MgRh3In2 (Cmmm, orthorhombic)
functional: r2SCAN
bare conduction-electron plasma energy Ep: 4.58 eV
lowest bare plasma energy over all polarisations: 4.52 eV
lowest plasmon excitation energy: 14.51 eV
LSPR quality factor −ε′/ε″ (λ = 633 nm): 0.07
opaque-surface solar absorptance α_sol: 44 %
T_lum (film thickness 10 nm): 26 %

CrB-type niobium monoboride
functional: r2SCAN
bare conduction-electron plasma energy Ep: 4.88 eV
lowest bare plasma energy over all polarisations: 4.19 eV
lowest plasmon excitation energy: 22.05 eV
LSPR quality factor −ε′/ε″ (λ = 633 nm): 0.02
opaque-surface solar absorptance α_sol: 43 %
T_lum (film thickness 10 nm): 25 %

ScAg7 (Fm-3m, cubic)
functional: r2SCAN
bare conduction-electron plasma energy Ep: 4.24 eV
lowest plasmon excitation energy: 3.88 eV
transparency bandwidth above the plasmon resonance: 0.00 eV
LSPR quality factor −ε′/ε″ (λ = 633 nm): 0.58
opaque-surface solar absorptance α_sol: 29 %
T_lum (film thickness 10 nm): 21 %

YAgAu (I4mm, tetragonal)
functional: r2SCAN
bare conduction-electron plasma energy Ep: 4.66 eV
lowest bare plasma energy over all polarisations: 4.60 eV
lowest plasmon excitation energy: 10.81 eV
opaque-surface solar absorptance α_sol: 48 %
T_lum (film thickness 10 nm): 25 %
hyperbolic bandwidth: 0.00 eV

SrPdPtP (Imm2)
functional: r2SCAN
bare conduction-electron plasma energy Ep: 4.40 eV
lowest bare plasma energy over all polarisations: 2.38 eV
lowest plasmon excitation energy: 13.27 eV
opaque-surface solar absorptance α_sol: 50 %
T_lum (film thickness 10 nm): 36 %
hyperbolic bandwidth: 0.00 eV

CaPd4Ga2 (P42/mnm, tetragonal)
functional: r2SCAN
bare conduction-electron plasma energy Ep: 4.69 eV
lowest bare plasma energy over all polarisations: 4.22 eV
lowest plasmon excitation energy: 12.70 eV
LSPR quality factor −ε′/ε″ (λ = 633 nm): 0.46
opaque-surface solar absorptance α_sol: 35 %
T_lum (film thickness 10 nm): 28 %

Ni3Cu (R-3m, rhombohedral)
functional: r2SCAN
bare conduction-electron plasma energy Ep: 6.81 eV
lowest bare plasma energy over all polarisations: 6.40 eV
lowest plasmon excitation energy: 4.98 eV
transparency bandwidth above the plasmon resonance: 0.00 eV
LSPR quality factor −ε′/ε″ (λ = 633 nm): 0.60
opaque-surface solar absorptance α_sol: 27 %

CaZrSb (I4/mmm, tetragonal)
functional: r2SCAN+rVV10
bare conduction-electron plasma energy Ep: 3.31 eV
lowest bare plasma energy over all polarisations: 1.64 eV
lowest plasmon excitation energy: 15.07 eV
opaque-surface solar absorptance α_sol: 56 %
T_lum (film thickness 10 nm): 47 %
hyperbolic bandwidth: 0.44 eV

Ba2InGa2 (C2/c, monoclinic)
functional: r2SCAN
bare conduction-electron plasma energy Ep: 2.51 eV
lowest bare plasma energy over all polarisations: 1.74 eV
lowest plasmon excitation energy: 10.14 eV
LSPR quality factor −ε′/ε″ (λ = 633 nm): 0.12
opaque-surface solar absorptance α_sol: 45 %
T_lum (film thickness 10 nm): 30 %

La4PtZn3 (P4/mmm, tetragonal)
functional: r2SCAN
bare conduction-electron plasma energy Ep: 3.81 eV
lowest bare plasma energy over all polarisations: 2.84 eV
lowest plasmon excitation energy: 11.73 eV
LSPR quality factor −ε′/ε″ (λ = 633 nm): 0.23
opaque-surface solar absorptance α_sol: 38 %
T_lum (film thickness 10 nm): 23 %

Sc4GeSe2S (P2/m, monoclinic)
functional: r2SCAN
bare conduction-electron plasma energy Ep: 3.94 eV
lowest bare plasma energy over all polarisations: 3.34 eV
lowest plasmon excitation energy: 18.14 eV
opaque-surface solar absorptance α_sol: 57 %
T_lum (film thickness 10 nm): 43 %
hyperbolic bandwidth: 0.00 eV

Ca2Rh4InAs3 (P-4m2, tetragonal)
functional: r2SCAN
bare conduction-electron plasma energy Ep: 3.39 eV
lowest bare plasma energy over all polarisations: 2.98 eV
lowest plasmon excitation energy: 14.99 eV
LSPR quality factor −ε′/ε″ (λ = 633 nm): 0.34
opaque-surface solar absorptance α_sol: 42 %
T_lum (film thickness 10 nm): 34 %

Zr6AuIn (P4/mmm, tetragonal)
functional: r2SCAN
bare conduction-electron plasma energy Ep: 3.43 eV
lowest bare plasma energy over all polarisations: 3.15 eV
lowest plasmon excitation energy: 15.78 eV
LSPR quality factor −ε′/ε″ (λ = 633 nm): 0.57
opaque-surface solar absorptance α_sol: 36 %
T_lum (film thickness 10 nm): 25 %

Hf3Cu4Si4 (Immm)
functional: r2SCAN
bare conduction-electron plasma energy Ep: 3.92 eV
lowest bare plasma energy over all polarisations: 3.75 eV
lowest plasmon excitation energy: 18.24 eV
opaque-surface solar absorptance α_sol: 48 %
T_lum (film thickness 10 nm): 25 %
hyperbolic bandwidth: 0.00 eV

Ni6CuZn5 (Immm, orthorhombic)
functional: r2SCAN
bare conduction-electron plasma energy Ep: 5.60 eV
lowest bare plasma energy over all polarisations: 4.69 eV
lowest plasmon excitation energy: 12.82 eV
LSPR quality factor −ε′/ε″ (λ = 633 nm): 0.54
opaque-surface solar absorptance α_sol: 37 %
T_lum (film thickness 10 nm): 33 %

Hf2AuC (P63/mmc, hexagonal)
functional: r2SCAN
bare conduction-electron plasma energy Ep: 4.16 eV
lowest bare plasma energy over all polarisations: 3.59 eV
lowest plasmon excitation energy: 14.65 eV
LSPR quality factor −ε′/ε″ (λ = 633 nm): 0.12
opaque-surface solar absorptance α_sol: 46 %
T_lum (film thickness 10 nm): 40 %